Calculated properties

At the PBE0@PBE level, hexagonal La2O3 (space group P-3m1, No. 164) (-3.6% uniaxial strain along [0001], other dimensions held) shows a calculated minimum direct energy gap of 6.519 eV. When La2O3 (C-form, Ia-3) is measured, the optical gap is 5.6 eV (film, onset of strong absorption, UV absorption edge).

At the DFT-PBE level, Ta (space group Im-3m, No. 229) (-1.5% biaxial strain in the (001) plane) shows an in-plane ρλ product of 4.172 10⁻¹⁶ Ω m², a c-axis resistivity–mean free path product of 4.440 10⁻¹⁶ Ω m², a strain energy per atom of 5.753 meV atom⁻¹ and a mean biaxial stress (tension positive) of -3.601 GPa.

According to PET-OMAD-S (machine-learned potential), InGaP2 (space group P3m1) (+2.4% uniaxial strain along [0001]) has a strain energy per atom of 5.481 meV atom⁻¹ and a uniaxial stress σ (positive in tension) of 3.206 GPa.

At the DFT (LDA) level, zinc-blende ZnS (space group F-43m, No. 216) shows an electron effective mass of 0.16 mₑ. Experimentally, it has an electron mass of 0.34 m_e (zincblende, average mass at zone centre).